1. bare Ru(0001) against bare a-HfO$_{2}$, initial uptake of (1-ethyl-1,4-cyclohexadiene)(ethylbenzene)ruthenium with no inhibitor, P$_{prec}$ = 10 Pa: transition-state theory on rev-vdW-DF2//r2SCAN+rVV10 (no better than guessing on published processes) (remark: this method missed its lab check on sticking probabilities; first steps on ideal surfaces, not a film's selectivity; one patch of a glass that a learned potential made; the limits are for a further step that takes 1 s or no time; this approach missed its lab check on selectivity; uptake on Ru(0001) may be too high; uptake on bare HfO2 is rough) lower limit of log10 of the uptake rate on ruthenium (0001) over that on bare HfO$_{2}$ at 150 °C 0.0, upper limit of log10[r(Ru(0001))/r(bare HfO$_{2}$)] at 150 °C 7.2